Calculated properties

| Crystal | Space group | System | Functional | ρ [g/cc] | ΔV/V$_{0}$ vs. the defect-free crystal with equal site count (uncertainty ≥ 0.5 percentage points) [%] |
|---|---|---|---|---|---|
| Mo$_{5}$Si$_{3}$ | I4/mcm, #140 | Si randomly substituted for Mo, defect-to-lattice-site ratio 6.2:100, corresponding to 10% of the molybdenum positions | PBEsol | 7.85 | 0.0 |